Computed values

tetragonal Cu3P8Zr4 (space group P-4m2, No. 115); DFT (r2SCAN); 4d orbital population per Zr atom (occupied states): 3.1; Zr 4d-band center vs. E_F (occupied states): -3.80 eV; 3d orbital population per Cu atom (occupied states): 9.7; Cu 3d-band center vs. E_F (occupied states): -4.03 eV; 3p orbital population per P atom (occupied states): 3.7; P 3p-band center vs. E_F (occupied states): -4.42 eV
orthorhombic Al2CaS2Se2 (space group Cccm, No. 66); DFT (r2SCAN); 3p orbital population per Al atom (occupied states): 1.6; 4p orbital population per Se atom (occupied states): 4.8; DOS-weighted average of E − E_VBM over occupied Se 4p states: -1.81 eV; 3p orbital population per S atom (occupied states): 4.9; DOS-weighted average of E − E_VBM over occupied S 3p states: -2.14 eV
triclinic B4LuO12Sc3 (space group P-1, No. 2); DFT (r2SCAN); 5d orbital population per Lu atom (occupied states): 1.1; DOS-weighted average of E − E_VBM over occupied Lu 5d states: -3.30 eV; 4f orbital population per Lu atom (occupied states): 14; DOS-weighted average of E − E_VBM over occupied Lu 4f states: -1.59 eV; 3d orbital population per Sc atom (occupied states): 1.1; DOS-weighted average of E − E_VBM over occupied Sc 3d states: -3.03 eV
CaSnVO5 (space group C2/c); r²SCAN+U; computed minimum direct energy gap: 1.26 eV; computed band gap with SOC: 1.20 eV
rhombohedral CrSe3Si (space group R-3, No. 148); r²SCAN+rVV10; Néel transition temperature: 28 K; magnetic transition temperature (MFA): 40 K; Weiss temperature: -18 K; total magnon bandwidth W_mag: 7.3 meV; speed of the fastest magnons: 2.8 km s⁻¹; lowest spin-wave speed c_min: 2.4 km s⁻¹
tetragonal CaIrZn3 (space group P4/nmm, No. 129); DFT (r2SCAN) (remark: metallic, and in good metals electrons carry most of the heat); bulk modulus divided by modulus of rigidity: 3.49; longitudinal sound velocity v_L: 3.70 km s⁻¹; transverse speed of sound: 1.69 km s⁻¹; Debye velocity: 1.90 km s⁻¹; characteristic Debye temperature Θ: 211 K; glass limit of κ_lat: 0.55 W/mK
monoclinic Ce2K3Se6Ti (space group C2/m, No. 12); r²SCAN+rVV10 shifted to the HSE06 gap; refractive index at 589 nm nearly normal to the ab plane: 2.18; refractive index n at 3° from [100] (λ = 589 nm): 2.43; index of refraction for b-polarized light (589 nm): 2.43
tetragonal BLaPd3 (space group P4mm, No. 99); DFT (r2SCAN); average QTAIM charge of La: 1.62 e; average QTAIM charge of Pd: -0.52 e; average QTAIM charge of B: -0.06 e
tetragonal O6Sc2W (space group P4_2/mnm, No. 136); r²SCAN with spin–orbit coupling; r²SCAN energy gap with spin-orbit interaction: 2.81 eV
tetragonal As2Co2Pr (space group I4/mmm, No. 139); DFT (r2SCAN); bare conduction-electron plasma energy E_p: 4.17 eV; lowest of the three principal unscreened plasma energies: 3.81 eV; lowest-energy plasmon: 17.40 eV; solar-weighted absorptance of an optically thick sample: 48 %; visible light transmittance of a 10 nm film: 33 %; width of the energy range where the principal components of Re ε differ in sign: 0.00 eV
hexagonal C2SbSeZr4 (space group P-6m2, No. 187); DFT (r2SCAN); interband contribution to ε_2 at 0.5 eV: 45; interband contribution to ε_2 at 0.75 eV: 39; interband contribution to ε_2 at 1 eV: 31; interband contribution to ε_2 at 1.25 eV: 28; interband contribution to ε_2 at 1.5 eV: 24; interband contribution to ε_2 at 2 eV: 15
hexagonal Bi2Na3SbSr3 (space group P-62m, No. 189); hybrid DFT (HSE06); computed minimum direct energy gap: 1.14 eV; computed band gap with SOC: 0.73 eV; computed min. direct gap (incl. SOC): 0.73 eV
orthorhombic InMnPt2 (space group Pmmn, No. 59); DFT (r2SCAN); Drude plasma frequency: 4.73 eV; r.m.s. Fermi speed: 7.52 ×10⁵ m/s; λ × ρ_0: 17.2 ×10⁻¹⁶ Ω m²; smallest principal plasma frequency: 3.08 eV; largest intraband plasma frequency: 5.45 eV; resistivity scaling figure of merit ρλ for the best axis: 13.3 ×10⁻¹⁶ Ω m²
monoclinic O2Sb2Sr2Te3 (space group C2/m, No. 12); r²SCAN+rVV10; modulus of rigidity (G): 20.4 GPa; Young's modulus (Y): 52.0 GPa; Poisson's ratio ν: 0.27; density: 5.71 g/cm^3; modulus of hydrostatic compression: 36.5 GPa; universal anisotropy index A^U: 0.94
tetragonal MoP2Ti2 (space group P4/mbm, No. 127); DFT (r2SCAN); average QTAIM charge of Ti: 1.38 e; average QTAIM charge of Mo: 0.08 e; average QTAIM charge of P: -1.42 e
orthorhombic Fe2Sc6Sn (space group Immm, No. 71); DFT (r2SCAN); net magnetic moment μ: 0.16 μB/atom